Calculated properties

a perfect crystal of bcc Mo, pulled normal to (114) at 0 K with the lateral lattice held and no shear, in its smallest cell, which allows no slip, tension positive by PBEsol → axial stress at an applied strain of 31.5% 42.4 GPa, axial stress at an applied strain of 33% 42.3 GPa, axial stress at an applied strain of 36% 42.3 GPa, axial stress at an applied strain of 39% 42.2 GPa